Computed values

## HfZrTaNbSn2 [C2, monoclinic]
hybrid DFT (HSE06) results
theoretical band gap: 0.0 eV